{"formula": "α-cristobalite SiO2(101) surface with 4.9 single silanol groups per nm²", "case": "gain peak (mostly the antisymmetric N-C stretch of CH3 bonded to N; the lower in wavenumber of 2 such) in the infrared difference spectrum (after less before, reacting groups only, field normal to the surface, 20 cm-1 line width) of the step Hf-O-H* + SiH(NMe2)3 → Hf-O-SiH(NMe2)2* + HNMe2 (earlier: HfCl4 binds at O-H and loses Cl as HCl, then H2O replaces the grafted group's Cl with OH, releasing HCl (three times)), 1.6 nm² supercell", "xc": "r2SCAN+rVV10", "remark": "such values missed their lab check in r2SCAN+rVV10; the product may have lower forms", "harmonic wavenumber [cm-1]": 1140}